DFT results

| formula | space group | theory | result |
|---|---|---|---|
| Zr2Ti3Ir | P6_3/mmc | r2SCAN meta-GGA | N(EF) with SOC 0.99 per eV per atom; cohesive energy per atom with spin-orbit coupling (SOC) 5.72 eV/atom |
| RbAgB2Br8 | R-3 | r²SCAN+rVV10 | mn* parallel to the (001) plane 0.45 m₀; me*[001] 0.84 m₀ |
| BaAg2PbF8 | I-4 | r2SCAN meta-GGA | energy above the ground-state hull 55 meV atom⁻¹; atomisation energy per atom 3.79 eV/atom; calculated density 6.03 g/cm^3; ΔEf with SOC -2.296 eV/atom |
| BiCu2VO6 | P-1 | r²SCAN+U | formation energy per atom -1.53 eV/atom |
| FrBi2Cl7 | Cmmm | r²SCAN+rVV10 | average QTAIM charge of Fr 0.91 e; average QTAIM charge of Bi 1.80 e; average QTAIM charge of Cl -0.64 e |
| Co5Si | Cmmm | r2SCAN meta-GGA | shear modulus G 74.9 GPa; elastic modulus 198 GPa; Poisson's coefficient ν 0.32; calculated density 8.23 g/cm^3; bulk modulus 182 GPa; universal anisotropy index (5G_V/GR + KV/KR − 6) 5.4 |
| Ba2P2TeO9 | P-1 | r2SCAN meta-GGA | tellurium 5p occupation number per atom 1.9; barycentre of the filled part of the Te 5p band referenced to the valence band edge Ev -4.79 eV; oxygen 2p occupation number per atom 5.1; barycentre of the filled part of the O 2p band referenced to the valence band edge Ev -2.62 eV |
| Cd2Os(CN)6 (cadmium hexacyanoosmate(II)) | P-31m | r2SCAN meta-GGA | bulk modulus 64.5 GPa |